{"compound": "hcp Mn", "space_group": "P63/mmc", "system": "at 6 GPa", "method": "DFT (PBEsol)", "remark": "doubtful", "ΔH relative to BCC [meV per atom]": -119.1}